With SevenNet-0 (machine-learned potential), we obtain for TiNiAl<sub>4</sub> (space group I2<sub>1</sub>2<sub>1</sub>2<sub>1</sub>, orthorhombic) an atomic volume of 14.8 Å³ per atom.

With DFT-PBEsol, we obtain for Zr<sub>2</sub>GeC MAX phase an atomic volume of 16.1 Å³ per atom.

With DFT-HSE06, we obtain for Pb<sub>4</sub>SnS<sub>4</sub>Te (space group I4mm, tetragonal) a computed lowest direct band-gap energy E<sub>dir</sub> of 0.928 eV.

With r²SCAN+D3(BJ), we obtain for ordered In<sub>0.25</sub>Al<sub>0.75</sub>Te (space group P6<sub>3</sub>mc, hexagonal) an orientationally averaged effective hole mass (harmonic average) of 0.354 mₑ and a median optical transition energy of 4.525 eV.

Calculations on CaAu2SiSe4 (space group I222) with DFT-HSE06 yield a computed lowest direct band-gap energy E<sub>dir</sub> of 2.882 eV and an orientationally averaged effective hole mass (harmonic average) of 0.623 mₑ.

With r²SCAN+SOC, we obtain for ZnPo (space group F-43m, cubic) a formation enthalpy of -0.21 eV atom⁻¹.

With DFT-HSE06, we obtain for Lu<sub>2</sub>AsTe (space group P6<sub>3</sub>/mmc, hexagonal) a density of states N(E) averaged over approximately E<sub>F</sub> ± 0.4 eV of 0.336 states/eV per atom.

With DFT-HSE06, we obtain for CsGeO<sub>6</sub>Cl (space group P312, trigonal) (+1.6% uniaxial strain parallel to [11-20]) a computed bandgap of 4.11 eV.

With DFT-r2SCAN, we obtain for Au<sub>4</sub>In<sub>3</sub>Sn<sub>3</sub>Sb<sub>2</sub> (space group R3m, rhombohedral) (+1% (0001) biaxial strain, out-of-plane dimension fixed) an average distance from each atom to its closest neighbor of 2.884 angstrom, a minimum first-shell distance around In of 2.833 angstrom and a maximum first-shell bond length around indium of 3.447 angstrom.

With WC, we obtain for ordered Mo<sub>0.5</sub>W<sub>0.5</sub>Co<sub>2</sub>Ni (space group Cmmm, orthorhombic) (+2.4% isotropic strain within the (010) plane) a computed bandgap of 0.00 eV.

Calculations on Ca6Sc2O (space group Fm-3m) with vdW-DF3-opt1 yield a computed bandgap of 0.00 eV.

With HSE06+D3(BJ), we obtain for MgAl<sub>2</sub>SnO<sub>6</sub> (space group P-3m1, trigonal) an absorption edge at α = 10 μm⁻¹ of 6.221 eV, a reflectance at 589 nm of 7.571 %, an index of refraction at 589 nm of 1.758, an imaginary refractive index (589 nm) of 0.036, an index of refraction at 193 nm of 1.982 and an imaginary refractive index (193 nm) of 0.202.

Calculations on Ce<sub>4</sub>CuIn<sub>3</sub> (space group P4/mmm, tetragonal) with PET-OMat-S (machine-learned potential) yield a bulk modulus K of 45 GPa.

With DFT-PBEsol, we obtain for Zr<sub>3</sub>Ru<sub>3</sub>GeSi<sub>2</sub> (space group P-62m, hexagonal) (remark: without LO-TO splitting) a highest optical phonon frequency at Γ of 379 cm⁻¹.

With DFT-HSE06, we obtain for Cd2Sn2Sb3P (space group C2) a computed bandgap of 0.34 eV.

With DFT-PBEsol, we obtain for ilmenite-type LiNbO<sub>3</sub> (space group R-3, rhombohedral) an orientationally averaged effective hole mass (harmonic average) of 1.714 mₑ.